Calculated properties

Task: estimate the r²SCAN+U result for rhombohedral NiTi2(PO4)3 (space group R-3c, rhombohedral).
Answer: dNN(P–O) 1.52 angstrom, dNN(Ti–O) 1.91 angstrom and dNN(Ni–O) 2.14 angstrom